Calculated properties

| compound | symmetry | case | theory | remark | result |
|---|---|---|---|---|---|
| CaGa₂S₃Se | P1 | - | PBEsol | doubtful | hole mass (harmonic mean over directions) 1.333 m_e |
| TeTi₅ | C2/m | - | r2SCAN | - | volume 17.7 Å³ per atom |
| AgCuSi | F4̄3m | - | HSE06 | doubtful: it includes the strain energy of another functional's geometry | formation energy 0.28 eV per atom |
| NiV₄ | C2/m | +3% biaxial strain in the (001) plane, other dimensions held | r2SCAN | - | density of states within about 0.2 eV of the Fermi level 1.035 states/eV per atom; energy relative to the unstrained cell 29.34 meV/atom; mean in-plane stress, positive in tension 11.78 GPa |